DFT results

With HSE, we obtain for H interstitial close to the Ge(001)/HfO₂ interface (5.3 Å into the Ge from interface 2, the lower (001) face of Ge against HfO2, bonded to 2 Ge at charge +1, bonded to 1 Ge at charge -1) (remark: one site in one model; shallow levels aren't counted; its depth differs with its charge) a most stable defect charge state with the Fermi energy at the top of the germanium valence band of 1 e and a stable defect charge at the n-type limit of the Ge gap (EF = E_CBM) of -1 e.

Calculations on H added to a regular Ge-Ge bond near the nitridated GeO₂/Ge(001) interface (1.1 Å into the Ge from interface 2) with r²SCAN (remark: one site in one model; shallow levels aren't counted; the passivant doesn't stay bonded at the defect; the defect moves or rebonds away from this site; its depth differs with its charge) yield a most stable defect charge state with the Fermi energy at the top of the germanium valence band of 1 e and a stable defect charge at the n-type limit of the Ge gap (EF = E_CBM) of -1 e.